HSE06+D3(BJ) gives HgP<sub>2</sub> [P6<sub>3</sub>/mmc] (at 4 GPa) a calculated bandgap energy of 0.00 eV.